Computed values

r2SCAN+rVV10 run on a-GeO2, one He atom, at rest in the lowest-energy site of one cell, centered 2.9 Å from the nearest atom of the pristine glass, shortest contact He–O 2.93 Å (remark: a learned potential made the glass) finished: highest harmonic eigenfrequency of the guest with the glass immobilised = 160 1/cm, ω_harm of the guest (2nd highest mode, fixed host) = 80 1/cm
r2SCAN+rVV10 run on clean β-Ga2O3(010), ligand transfer O* + Htfac → O-H* + tfac* (tfac = trifluoroacetylacetonate), which hands tfac to a top Ga atom (originally bonded to 3 O), 1.37 nm² slab cell (remark: the surface is metastable, as it has a lower form) finished: zero-point correction to the adsorption energy before reaction = 0.05 eV, change in zero-point energy from the separated reactants to the product = 0.04 eV
HSE06-D3(BJ)//r2SCAN+rVV10 with a CCSD(T) cluster correction run on hydroxylated (101) face of α-cristobalite (SiO2) bearing 4.9 Q³ silanols per nm², etch step (*O)SiF3 + HCOOH(g) → *OH + SiF3(OCHO)(g) (HCOOH breaking the last Si-O back bond; once the site has reacted with 2 HF), A_cell = 1.63 nm² (remark: r2SCAN+rVV10 missed its lab check on barriers; a higher saddle may lie on the way; the saddle covers only a later part of the step; the saddle may be that of another motion) finished: activation energy from the adsorbed state = 1.16 eV, energy of the transition state with respect to the infinitely separated reactants = 0.44 eV, ΔE_overall (maximum of later-state minus earlier-state energy, incl. desorption) = 1.30 eV
ωB97M-V//ωB97X-D3(BJ) run on the product complex of the gas-phase ligand exchange YCl3 + AlI3 → YCl2I + AlClI2, singlet (remark: not checked against measurements) finished: ΔH_298 with respect to the isolated reactants = -165.0 kJ/mol
dielectric-dependent r2SCAN hybrid on r2SCAN geometries run on Ge in Fd-3m, Hf on Ge's site at the Lomer edge dislocation, Burgers vector 1/2⟨110⟩, line along ⟨110⟩, glide plane (001), core structure: 5/7 ring, one defect per 16.1 Å of line (remark: the same calculation in r2SCAN missed its lab check in Si; may be much too strong, as the cell's other dislocations add to the shear; an electronic state is unsure; the crystal between the cell's cores is strongly sheared) finished: segregation energy to the dislocation for charge state 0, sign chosen so that positive means attraction = 1.24 eV
HSE06 on r2SCAN geometries run on a-InGaZnO (In:Ga:Zn = 2:3:1), In atom (bonded to 5 O at 2.04 to 2.38 Å), defect-free quenched configuration #5 (remark: such values missed their lab check, which had only other elements; a learned potential made the glass; the sign means little, as η is near 1) finished: ¹¹⁵In NQCC (C_Q) = -255 MHz
rev-vdW-DF2 run on adsorbed H2 on Ru(0001) with preadsorbed F at 11.8 atoms/nm², slab cell with a surface area of 1.02 nm² (remark: a rough estimate, and no saddle) finished: energy for the molecule to squeeze through the adlayer, with the gas-phase molecule as zero = 0.25 eV
PW6B95-D3(BJ)//ωB97X-D3(BJ) run on gas-phase HI activation by PtCl2(CO)2 through oxidative addition to yield PtHCl2I(CO)2 (remark: the same calculation in ωB97M-V missed its lab check on transition metals' reaction enthalpies) finished: 298 K reaction enthalpy = 68.7 kJ/mol
rev-vdW-DF2 run on adsorbed tin cluster of 5 atoms on single-layer WS2, before reaction with the surface (remark: the same calculation in r2SCAN+rVV10 missed its lab check) finished: relative energy of the upright or heaped isomer with respect to the flat-lying isomer = -0.77 eV
harmonic transition-state theory on rev-vdW-DF2 run on reaction MoCp(CO)2(NO)* → Mo(cyclo[CCHCHCHCH])(CO)2(NO)* + H* on Mo(321) precovered with 10.8 NH per nm², slab cell with a surface area of 1.67 nm² (remark: this method missed its lab check on clean surfaces' barriers; the surface itself rearranges; an adsorbed state may be short-lived; it may split as it lands; the barrier may be far too high, as the path may not begin at the reactant's lowest pose; may be too fast, as any rise to the separated fragments isn't counted) finished: log10 of the rate constant of the forward reaction in s⁻¹ at 200 °C = 0.9, log10 of the rate constant of the forward reaction in s⁻¹ at 300 °C = 3.0, log10 of the rate constant of the forward reaction in s⁻¹ at 400 °C = 4.5
DFT-HSE06 run on bixbyite yttrium sesquioxide, Zn-for-Y substitution (Zn_Y), charge +2, spin 3/2, on the Y site with 6 O at a mean 2.28 Å, about C3 symmetry, nucleus: O with 1 Zn at 1.94 Å and 3 Y at 2.30 to 2.36 Å, 2.91 Å from the atom with the most spin, mean of 3 alike (remark: a lower, rearranged state exists; the ground state is unsure) finished: ¹⁷O A-tensor eigenvalue of smallest magnitude = -0.07 MHz, intermediate-magnitude principal value of the ¹⁷O hyperfine tensor = 0.91 MHz, ¹⁷O A-tensor eigenvalue of largest magnitude = -7.07 MHz, core-polarisation term of the isotropic ¹⁷O HFCC = 2.39 MHz
PBEsol on r2SCAN+rVV10 geometries run on ferroelectric o-phase (Pca21) ZrO2 (001) layer between two grounded Mo (110) contacts, 8 cation planes thick, bcc Mo strained to fit the film, abrupt single-domain model, polarization counted from cubic fluorite, with 1/2 O added and 1/2 H added for each outermost cation at its top interface, polarized away from the top interface (remark: not checked against measurements) finished: Φn(top interface) − Φn(stoichiometric top interface) = -0.16 eV
PBEsol on HSE06 geometries run on bixbyite diindium trioxide, Al-N pair (Al_In–N_O), charge 0, spin 1/2, on the In site with 6 O at a mean 2.18 Å, about C1 symmetry, nucleus: In with 1 N at 2.16 Å and 5 O at 2.16 to 2.24 Å, 2.16 Å from the atom with the most spin (remark: the isotropic part lacks core polarization) finished: ¹¹⁵In isotropic hyperfine constant = -205 MHz, axial hyperfine parameter b for indium-115 (with A∥ = a + 2b) = -0.47 MHz
rev-vdW-DF2 run on Al(C2H5)2Cl* → Al(C2H5)2* + Cl* on Al/Ru-terminated RuAl(110) finished: transition-state Al–Cl bond length for the bond being broken = 2.69 Å, imaginary frequency of the transition state (magnitude, rigid slab) = 97 1/cm, Bader charge on the adsorbate in the transition state (net) = 0.02 e, ΔZPE‡ (forward) = -0.03 eV
DFT-PBEsol run on noncentrosymmetric orthorhombic Pca2₁ polymorph of ZrO2, (101)-oriented layer strained biaxially by 0%, whole-crystal polarization flip by way of the tetragonal polymorph (remark: the same calculation in r2SCAN+rVV10 missed its lab check; real films switch at far lower fields) finished: Ec (intrinsic, max. path slope, forward) = 11.1 MV/cm, intrinsic Ec from the steepest slope of the path (backward) = 11.0 MV/cm
rev-vdW-DF2 with HSE06 band edges run on rhombohedral barium metatitanate, Pb-for-Ti substitution (Pb_Ti), each chemical potential set to the energy per atom of the pure element (remark: not checked against measurements) finished: defect formation energy at mid-gap = 7.66 eV, lowest-formation-energy charge state at midgap = 0.00 e
DFT-r2SCAN run on Ta4N3 in I4/mmm, tetragonal, migration of the W interstitial, vacancy-ordered rock-salt structure finished: QB(W, TS) from Bader charge analysis = -0.05 e, W magnetic moment at the saddle point = 0 μ_B, saddle-point relaxation volume = 25.8 Å³, minimum W-N distance at the transition state = 2.20 Å, minimum W-Ta distance at the transition state = 2.36 Å
HSE06 ΔSCF on r2SCAN+rVV10 geometries run on bare 2×2 adatom–rest-atom reconstructed (111) face of Si, surface Si atom (bonded to 3 Si, and to O of the adsorbate; 0.2 Å above the adsorbate-free surface's top heavy atom) beside reacted acetic acid (inserted into a surface Si-Si bond), surface concentration Γ = 0.65 nm⁻² (remark: the real surface's full reconstruction is left out; other products may be lower) finished: BE(Si 2p3/2) relative to E_vac of the surface prior to adsorption (single-line experimental calibration) = 105.39 eV, EB(Si 2p3/2) − EB(substrate Si 2p3/2) = 1.29 eV
HSE06 ΔSCF on r2SCAN+rVV10 geometries run on F-terminated m-HfO2(-111) (18.3 F nm⁻²), C atom (bonded to O and Co; C-O 1.17 Å, C-Co 1.72 Å) of intact adsorbed dicobalt hexacarbonyl tert-butylacetylene, surface concentration Γ = 0.76 nm⁻² (remark: not checked against measurements; the surface is metastable, as it has a lower form; a bond of the surface opens; less sure, as electrons probably drifted into a level that the hole pulls down) finished: core-level C 1s binding-energy shift (relative to C bonded to O and Co in gaseous CCTBA) = 0.05 eV
DFT-PBEsol run on Ni2Al3 in P-3m1, trigonal, D5_13, shear on the (10-11) plane in the [-12-10] direction, remaining stresses relaxed to zero (remark: the same calculation in r2SCAN missed its lab check; the indices depend on the axes' setting, which may be turned 180° about c from the usual one) finished: ideal shear strength (ISS) taken as the first peak in true stress = 15.9 GPa
DFT-r2SCAN run on a-InGaZnO (In:Ga:Zn = 3:1:2), O atom (bonded to 2 In and 1 Ga; to 3 In and 1 Ga without the defect; 2.49 Å from the defect) at an O vacancy with one H 2.8 Å away (charge -1; as H on metal; the missing O was bonded to 1 In, 1 Ga and 2 Zn; the metals nearest to the vacant site are Ga at 1.5 Å, In at 1.8 Å, Zn at 2.7 Å, Zn at 2.9 Å and Zn at 3.0 Å) (remark: such values missed their lab check; a learned potential made the glass; it may ionize in a larger cell; metals trap two of the electrons, and in HSE06 such forms are almost never as stable as charge +1) finished: ¹⁷O QCC (C_Q) = -3.24 MHz, η (EFG) = 0.58
RPBE on r2SCAN+rVV10 geometries run on Ru(0001)/w-Al0.67Sc0.33N(0001)/Ru(0001) junction in short circuit, 8 cation planes thick, ordered alloy with zigzag chains of the rarer cation, hcp Ru strained to fit the film, abrupt single-domain model, with 1/3 N added for each outermost cation at its top interface, polarized away from the top interface (remark: not checked against measurements; includes any change in the interface's reconstruction) finished: uncorrected reaction energy for N uptake by the stoichiometric interface from N2 at 0 K = 1.43 eV per N added
r2SCAN+rVV10 run on unsupported 6-cation-layer slab model of the rutile (P42/mnm) TiO2 (110) surface, 2×1 cell, bare, 1 Zn on Ti sites and 1 O vacancy per 38 Å² cell, dopants in the middle layers (remark: not checked against measurements) finished: solution energy (taking up wurtzite ZnO and giving off rutile TiO2) = 1.673 eV per Zn, vacuum-level step change abs(ΔE_vac(doped) − ΔE_vac(undoped)) = 0.31 eV
DFT-r2SCAN run on amorphous In-Ga oxide (In:Ga = 2:1), In atom (bonded to 5 O; 3.57 Å from the defect) at an O vacancy holding one H (charge +1; as H on metal; the missing O was bonded to 2 In and 1 Ga; nearest metals Ga at 2.0 Å, In at 2.1 Å, In at 2.2 Å, In at 3.4 Å and In at 3.6 Å) (remark: such values missed their lab check, which had only other elements; a learned potential made the glass; includes a lasting rearrangement of the glass) finished: ¹¹⁵In NQCC (C_Q) = -273 MHz, η (EFG) = 0.87